Simulation summary

α-caesium lead iodide [Pm3̄m, No. 221] | r²SCAN | high-frequency dielectric constant ε∞: 5.39